Relaxed structures from a DFT study of Co on Si's site at the Lomer edge dislocation in Si (Fd-3m)

They can include metastable forms and reference structures, such as a clean host or a free molecule. Learned potentials proposed many of the starting structures, and made any amorphous part.

The defect in the dipole's cell (CoSi559, net moment 1 μB), relaxed in r2SCAN:
560
Lattice="19.118 -19.3038 -1.9265 19.1181 19.3038 1.9234 0 0 15.3992" pbc="T T T"
Si 19.144 -17.241 -0.002
Si 21.18 -15.867 -0.002
Si 17.313 -15.845 -0.002
Si 15.878 -11.681 -0.001
Si 19.614 -11.743 -0.002
Si 23.461 -11.736 -0.002
Si 12.096 -11.58 -0.002
Si 21.541 -10.351 -0.002
Si 25.445 -10.375 -0.002
Si 10.187 -10.28 -0.002
Si 14.023 -10.311 -0.001
Si 17.77 -10.32 -0.002
Si 8.274 -6.46 -0.001
Si 12.117 -6.463 -0.002
Si 15.821 -6.315 -0.001
Si 19.533 -6.195 -0.002
Si 23.398 -6.174 -0.004
Si 27.355 -6.046 -0.003
Si 31.279 -6.045 -0.003
Si 10.196 -5.229 -0.001
Si 6.492 -5.01 -0.001
Si 13.901 -5.017 -0.001
Si 17.578 -4.821 -0.001
Si 21.401 -4.808 -0.001
Si 25.294 -4.752 -0.003
Si 33.338 -4.745 -0.004
Si 29.318 -4.585 -0.003
Si 9.008 -1.235 -0.001
Si 11.393 -1.236 0
Si 5.406 -0.757 0
Si 14.997 -0.759 0.001
Si 1.53 -0.702 0.001
Si 18.88 -0.703 0.005
Si 22.768 -0.652 0.013
Si 35.891 -0.663 0
Si 26.716 -0.552 0.011
Si 31.957 -0.556 0.002
Si 28.151 1.261 0.143
Si 18.834 -18.591 1.923
Si 17.546 -14.489 1.92
Si 21.375 -14.497 1.922
Si 19.507 -13.113 1.921
Si 23.383 -13.139 1.922
Si 15.794 -12.995 1.92
Si 10.192 -8.999 1.923
Si 14.034 -9.022 1.921
Si 17.776 -8.984 1.923
Si 21.546 -8.959 1.923
Si 25.448 -8.941 1.923
Si 29.315 -8.935 1.923
Si 8.262 -7.733 1.925
Si 12.124 -7.739 1.922
Si 15.881 -7.632 1.923
Si 19.624 -7.563 1.923
Si 23.468 -7.575 1.923
Si 27.378 -7.492 1.923
Si 10.198 -3.984 1.924
Si 6.586 -3.71 1.924
Si 13.812 -3.715 1.923
Si 17.397 -3.462 1.923
Si 21.23 -3.436 1.924
Si 25.174 -3.361 1.924
Si 33.463 -3.35 1.923
Si 29.319 -3.129 1.924
Si 8.511 -2.468 1.924
Si 11.888 -2.472 1.924
Si 4.985 -2.091 1.925
Si 15.414 -2.096 1.923
Si 19.212 -2.058 1.923
Si 23.079 -2.027 1.923
Si 35.563 -2.021 1.922
Si 27.07 -1.928 1.925
Si 31.567 -1.909 1.923
Si 7.935 1.9 1.924
Si 12.477 1.898 1.924
Si 3.914 2.027 1.924
Si 16.518 2.028 1.923
Si 20.46 2.073 1.923
Si 24.432 2.141 1.922
Co 27.096 2.143 1.942
Si 34.409 2.109 1.922
Si 30.797 2.537 1.924
Si 10.204 3.112 1.924
Si 6.032 3.344 1.924
Si 14.384 3.342 1.924
Si 18.381 3.439 1.923
Si 22.314 3.481 1.924
Si 28.752 3.687 1.921
Si 32.783 3.728 1.922
Si 25.933 4.007 1.91
Si 8.257 7.479 1.924
Si 12.137 7.478 1.924
Si 16.047 7.568 1.924
Si 19.889 7.568 1.923
Si 23.606 7.658 1.922
Si 27.371 7.767 1.921
Si 10.196 8.92 1.924
Si 14.064 8.929 1.924
Si 17.961 8.958 1.924
Si 21.717 9.01 1.923
Si 25.454 9.035 1.922
Si 23.681 13.008 1.922
Si 16.113 13.134 1.923
Si 19.974 13.118 1.923
Si 18.109 14.503 1.923
Si 21.926 14.498 1.923
Si 28.166 1.243 3.719
Si 29.199 5.124 3.744
Si 19.183 -17.247 3.847
Si 21.202 -15.866 3.847
Si 17.37 -15.844 3.847
Si 15.874 -11.685 3.845
Si 19.612 -11.744 3.846
Si 23.46 -11.737 3.847
Si 12.073 -11.612 3.811
Si 21.54 -10.351 3.847
Si 25.445 -10.376 3.847
Si 14.004 -10.333 3.829
Si 17.767 -10.323 3.847
Si 12.117 -6.465 3.848
Si 15.822 -6.315 3.848
Si 19.533 -6.195 3.848
Si 23.398 -6.174 3.85
Si 27.355 -6.047 3.849
Si 31.279 -6.045 3.849
Si 10.197 -5.23 3.849
Si 6.492 -5.011 3.85
Si 13.901 -5.017 3.848
Si 17.578 -4.821 3.848
Si 21.401 -4.808 3.848
Si 33.337 -4.745 3.849
Si 29.318 -4.586 3.85
Si 9.009 -1.234 3.848
Si 11.394 -1.236 3.848
Si 5.407 -0.757 3.848
Si 14.998 -0.758 3.845
Si 1.531 -0.702 3.848
Si 18.881 -0.703 3.843
Si 22.773 -0.651 3.833
Si 35.893 -0.663 3.844
Si 26.721 -0.559 3.846
Si 31.964 -0.559 3.844
Si 7.545 0.55 3.849
Si 12.859 0.548 3.848
Si 3.595 0.673 3.849
Si 16.814 0.669 3.847
Si 20.705 0.71 3.846
Si 34.077 0.759 3.847
Si 30.512 1.227 3.838
Si 10.198 4.571 3.849
Si 6.162 4.741 3.848
Si 14.235 4.738 3.848
Si 18.137 4.806 3.845
Si 21.964 4.818 3.847
Si 32.98 5.023 3.84
Si 8.23 6.031 3.849
Si 12.165 6.03 3.848
Si 16.127 6.163 3.847
Si 19.998 6.193 3.842
Si 31.135 6.39 3.801
Si 17.96 10.348 3.849
Si 14.063 10.364 3.849
Si 16.04 11.732 3.849
Si 23.611 11.698 3.849
Si 12.135 11.812 3.849
Si 19.876 11.753 3.85
Si 18.288 15.872 3.849
Si 22.115 15.853 3.849
Si 20.303 17.256 3.848
Si 10.2 -10.269 3.855
Si 8.274 -6.461 3.85
Si 25.294 -4.752 3.851
Si 24.616 0.758 3.852
Si 25.592 5.124 3.9
Si 23.655 6.37 3.863
Si 27.403 6.525 3.871
Si 21.722 10.338 3.851
Si 25.455 10.312 3.85
Si 27.619 2.449 5.697
Si 29.279 3.992 5.741
Si 18.838 -18.589 5.773
Si 17.564 -14.487 5.772
Si 21.384 -14.496 5.772
Si 19.518 -13.109 5.773
Si 23.388 -13.138 5.772
Si 15.81 -12.995 5.772
Si 10.2 -8.995 5.78
Si 14.027 -9.036 5.758
Si 17.774 -8.987 5.772
Si 21.545 -8.961 5.773
Si 25.447 -8.941 5.773
Si 29.315 -8.935 5.773
Si 8.265 -7.735 5.776
Si 12.13 -7.736 5.776
Si 15.874 -7.641 5.766
Si 19.622 -7.565 5.773
Si 23.466 -7.576 5.774
Si 27.377 -7.493 5.774
Si 10.199 -3.983 5.773
Si 6.586 -3.708 5.773
Si 13.814 -3.713 5.771
Si 17.398 -3.461 5.771
Si 21.235 -3.427 5.767
Si 25.18 -3.347 5.771
Si 33.462 -3.345 5.774
Si 29.325 -3.126 5.777
Si 8.511 -2.467 5.772
Si 11.889 -2.47 5.773
Si 4.985 -2.089 5.774
Si 15.415 -2.093 5.771
Si 19.212 -2.052 5.77
Si 23.084 -2.011 5.765
Si 35.561 -2.015 5.771
Si 27.087 -1.912 5.781
Si 31.565 -1.9 5.773
Si 7.937 1.9 5.773
Si 12.46 1.897 5.773
Si 3.929 2.026 5.774
Si 16.469 2.022 5.772
Si 20.33 2.052 5.77
Si 24.131 2.097 5.767
Si 34.5 2.098 5.769
Si 30.977 2.483 5.758
Si 10.198 3.11 5.773
Si 6.038 3.344 5.774
Si 14.358 3.341 5.773
Si 18.311 3.436 5.771
Si 22.14 3.457 5.771
Si 25.718 3.728 5.758
Si 32.903 3.721 5.765
Si 8.256 7.479 5.774
Si 12.137 7.478 5.773
Si 16.048 7.566 5.773
Si 19.893 7.562 5.771
Si 23.607 7.659 5.793
Si 27.387 7.787 5.794
Si 10.197 8.919 5.774
Si 14.064 8.928 5.773
Si 17.964 8.954 5.772
Si 21.717 9.009 5.781
Si 25.455 9.034 5.778
Si 23.681 13.008 5.774
Si 16.113 13.135 5.775
Si 19.974 13.118 5.776
Si 18.109 14.503 5.775
Si 21.926 14.498 5.774
Si 19.187 -17.246 7.698
Si 21.205 -15.865 7.698
Si 17.376 -15.842 7.698
Si 15.881 -11.684 7.699
Si 19.617 -11.742 7.699
Si 23.463 -11.736 7.698
Si 12.11 -11.569 7.698
Si 25.446 -10.375 7.698
Si 10.193 -10.284 7.698
Si 14.033 -10.303 7.698
Si 17.772 -10.321 7.699
Si 21.543 -10.349 7.699
Si 8.277 -6.458 7.698
Si 12.124 -6.458 7.697
Si 15.816 -6.327 7.697
Si 19.534 -6.193 7.695
Si 23.399 -6.17 7.697
Si 27.354 -6.044 7.699
Si 31.279 -6.045 7.7
Si 10.2 -5.228 7.698
Si 6.493 -5.009 7.698
Si 13.906 -5.012 7.697
Si 17.574 -4.827 7.696
Si 21.402 -4.802 7.694
Si 25.295 -4.745 7.698
Si 33.337 -4.743 7.699
Si 29.318 -4.585 7.701
Si 9.008 -1.235 7.698
Si 11.391 -1.238 7.698
Si 5.408 -0.757 7.699
Si 14.988 -0.762 7.697
Si 1.532 -0.702 7.699
Si 18.861 -0.711 7.697
Si 22.738 -0.665 7.695
Si 35.893 -0.663 7.696
Si 26.676 -0.554 7.697
Si 31.949 -0.542 7.694
Si 12.852 0.548 7.698
Si 7.545 0.55 7.699
Si 3.598 0.673 7.699
Si 16.797 0.669 7.698
Si 20.672 0.709 7.697
Si 24.548 0.766 7.697
Si 34.083 0.768 7.696
Si 28.111 1.247 7.673
Si 30.489 1.249 7.689
Si 10.197 4.57 7.699
Si 6.165 4.741 7.699
Si 14.228 4.738 7.698
Si 18.125 4.806 7.697
Si 21.94 4.815 7.696
Si 25.615 5.027 7.689
Si 33.001 5.019 7.693
Si 29.294 5.221 7.686
Si 8.231 6.032 7.699
Si 12.162 6.03 7.699
Si 16.121 6.164 7.698
Si 19.988 6.196 7.697
Si 23.686 6.315 7.696
Si 27.392 6.481 7.696
Si 31.211 6.46 7.69
Si 17.961 10.346 7.699
Si 21.721 10.338 7.705
Si 25.457 10.312 7.703
Si 14.063 10.363 7.699
Si 16.041 11.731 7.699
Si 23.612 11.697 7.7
Si 12.135 11.811 7.7
Si 19.875 11.753 7.702
Si 18.286 15.876 7.698
Si 22.114 15.856 7.697
Si 20.302 17.26 7.697
Si 18.838 -18.589 9.624
Si 17.564 -14.488 9.624
Si 21.384 -14.496 9.623
Si 19.517 -13.11 9.624
Si 23.388 -13.138 9.623
Si 15.809 -12.996 9.625
Si 10.201 -8.993 9.615
Si 14.028 -9.034 9.637
Si 17.777 -8.983 9.624
Si 21.546 -8.957 9.624
Si 25.447 -8.94 9.623
Si 29.315 -8.935 9.623
Si 8.265 -7.734 9.621
Si 12.131 -7.733 9.62
Si 15.876 -7.638 9.63
Si 19.625 -7.56 9.623
Si 23.468 -7.572 9.624
Si 27.377 -7.492 9.623
Si 10.198 -3.984 9.623
Si 6.585 -3.709 9.623
Si 13.811 -3.715 9.624
Si 17.392 -3.465 9.621
Si 21.225 -3.435 9.622
Si 25.172 -3.346 9.624
Si 33.459 -3.341 9.622
Si 29.318 -3.119 9.623
Si 8.51 -2.468 9.623
Si 11.888 -2.471 9.624
Si 4.985 -2.089 9.624
Si 15.41 -2.095 9.623
Si 19.204 -2.057 9.622
Si 23.068 -2.019 9.623
Si 35.561 -2.016 9.622
Si 27.069 -1.901 9.625
Si 31.562 -1.892 9.622
Si 7.938 1.899 9.624
Si 12.457 1.896 9.623
Si 3.931 2.026 9.624
Si 16.462 2.022 9.623
Si 20.32 2.053 9.623
Si 24.116 2.1 9.623
Si 34.506 2.1 9.622
Si 27.614 2.472 9.625
Si 30.986 2.473 9.623
Si 10.197 3.11 9.624
Si 6.039 3.344 9.624
Si 14.353 3.341 9.624
Si 18.303 3.437 9.623
Si 22.128 3.459 9.623
Si 25.704 3.731 9.62
Si 32.907 3.721 9.622
Si 29.297 3.987 9.622
Si 8.257 7.479 9.624
Si 12.136 7.478 9.624
Si 16.046 7.566 9.624
Si 19.888 7.563 9.623
Si 23.618 7.628 9.621
Si 27.381 7.754 9.621
Si 10.197 8.919 9.625
Si 14.064 8.928 9.624
Si 17.962 8.955 9.624
Si 21.728 8.991 9.622
Si 25.458 9.019 9.622
Si 23.68 13.013 9.621
Si 16.112 13.135 9.625
Si 19.971 13.124 9.622
Si 18.106 14.507 9.623
Si 21.924 14.501 9.622
Si 19.182 -17.247 11.549
Si 21.202 -15.866 11.548
Si 17.369 -15.844 11.549
Si 19.611 -11.744 11.549
Si 23.46 -11.737 11.548
Si 21.54 -10.351 11.548
Si 25.444 -10.376 11.548
Si 10.201 -10.267 11.54
Si 17.767 -10.321 11.549
Si 8.274 -6.46 11.547
Si 12.117 -6.464 11.548
Si 19.535 -6.191 11.55
Si 23.401 -6.168 11.55
Si 27.355 -6.043 11.548
Si 31.279 -6.044 11.546
Si 10.197 -5.229 11.548
Si 6.492 -5.01 11.548
Si 13.902 -5.016 11.549
Si 17.58 -4.818 11.55
Si 33.337 -4.742 11.546
Si 29.318 -4.583 11.546
Si 9.007 -1.236 11.548
Si 11.39 -1.238 11.549
Si 5.408 -0.757 11.549
Si 14.988 -0.761 11.549
Si 1.532 -0.703 11.55
Si 18.86 -0.712 11.548
Si 35.892 -0.663 11.547
Si 7.545 0.55 11.549
Si 12.851 0.548 11.549
Si 3.597 0.673 11.549
Si 16.797 0.669 11.548
Si 20.671 0.709 11.548
Si 34.082 0.768 11.547
Si 10.197 4.57 11.549
Si 6.165 4.741 11.549
Si 14.228 4.738 11.549
Si 18.125 4.806 11.55
Si 21.94 4.816 11.55
Si 8.231 6.031 11.549
Si 12.162 6.03 11.549
Si 16.121 6.164 11.549
Si 19.987 6.196 11.549
Si 23.685 6.316 11.547
Si 27.392 6.482 11.545
Si 17.961 10.347 11.549
Si 21.721 10.34 11.538
Si 25.457 10.313 11.54
Si 14.064 10.362 11.549
Si 16.041 11.731 11.549
Si 23.612 11.698 11.543
Si 12.136 11.811 11.55
Si 19.874 11.755 11.544
Si 18.286 15.876 11.548
Si 22.114 15.855 11.548
Si 20.303 17.259 11.548
Si 15.874 -11.684 11.551
Si 12.074 -11.611 11.585
Si 14.005 -10.331 11.566
Si 15.823 -6.313 11.55
Si 21.403 -4.802 11.551
Si 25.297 -4.741 11.551
Si 22.737 -0.665 11.55
Si 26.676 -0.553 11.553
Si 31.949 -0.542 11.55
Si 24.547 0.766 11.55
Si 28.111 1.248 11.578
Si 30.49 1.249 11.557
Si 25.614 5.028 11.55
Si 32.999 5.018 11.552
Si 29.294 5.223 11.556
Si 31.211 6.461 11.553
Si 23.604 7.661 13.448
Si 27.388 7.789 13.446
Si 18.833 -18.592 13.473
Si 17.546 -14.489 13.476
Si 21.375 -14.496 13.473
Si 19.507 -13.112 13.474
Si 23.383 -13.139 13.473
Si 15.794 -12.995 13.476
Si 10.192 -8.999 13.473
Si 14.034 -9.022 13.475
Si 17.776 -8.984 13.473
Si 21.545 -8.959 13.472
Si 25.448 -8.94 13.472
Si 29.315 -8.934 13.472
Si 8.262 -7.733 13.472
Si 12.124 -7.738 13.474
Si 15.881 -7.632 13.473
Si 19.624 -7.563 13.472
Si 23.467 -7.576 13.471
Si 27.377 -7.492 13.472
Si 10.198 -3.984 13.473
Si 6.585 -3.71 13.473
Si 13.812 -3.713 13.474
Si 17.399 -3.458 13.476
Si 21.235 -3.427 13.479
Si 25.182 -3.343 13.479
Si 33.461 -3.344 13.472
Si 29.325 -3.124 13.47
Si 8.51 -2.468 13.473
Si 11.888 -2.471 13.474
Si 4.985 -2.09 13.474
Si 15.414 -2.093 13.474
Si 19.213 -2.05 13.477
Si 23.083 -2.011 13.481
Si 35.561 -2.016 13.473
Si 27.089 -1.904 13.472
Si 31.565 -1.9 13.473
Si 7.937 1.899 13.474
Si 12.46 1.896 13.475
Si 3.929 2.025 13.475
Si 16.468 2.022 13.475
Si 20.329 2.052 13.476
Si 24.13 2.098 13.48
Si 34.499 2.098 13.474
Si 30.974 2.481 13.489
Si 10.198 3.11 13.474
Si 6.038 3.344 13.474
Si 14.358 3.341 13.475
Si 18.31 3.436 13.475
Si 22.139 3.457 13.475
Si 25.716 3.73 13.481
Si 32.9 3.719 13.48
Si 29.279 3.995 13.5
Si 8.256 7.479 13.474
Si 12.137 7.477 13.474
Si 16.048 7.566 13.475
Si 19.893 7.563 13.475
Si 10.197 8.919 13.474
Si 14.065 8.927 13.475
Si 17.964 8.954 13.475
Si 21.715 9.011 13.462
Si 25.455 9.034 13.465
Si 23.681 13.009 13.47
Si 16.112 13.137 13.473
Si 19.974 13.119 13.471
Si 18.108 14.504 13.473
Si 21.925 14.499 13.472
Si 27.619 2.454 13.553
Si 25.588 5.135 15.333
Si 7.544 0.549 15.399
Si 12.859 0.547 15.399
Si 3.595 0.672 15.399
Si 16.812 0.669 15.399
Si 20.703 0.711 15.4
Si 24.608 0.757 15.396
Si 34.074 0.759 15.396
Si 30.503 1.229 15.412
Si 10.198 4.571 15.399
Si 6.162 4.741 15.399
Si 14.235 4.738 15.4
Si 18.137 4.806 15.401
Si 21.964 4.819 15.399
Si 32.979 5.023 15.404
Si 8.23 6.031 15.399
Si 12.165 6.03 15.4
Si 16.127 6.163 15.401
Si 19.998 6.193 15.404
Si 23.651 6.375 15.378
Si 31.134 6.392 15.441
Si 27.405 6.527 15.368
Si 17.96 10.348 15.397
Si 21.722 10.338 15.393
Si 25.455 10.313 15.394
Si 14.063 10.364 15.398
Si 16.04 11.732 15.397
Si 23.611 11.698 15.395
Si 12.135 11.812 15.398
Si 19.876 11.753 15.396
Si 18.286 15.874 15.399
Si 22.114 15.854 15.398
Si 20.303 17.258 15.398
Si 29.199 5.125 15.499
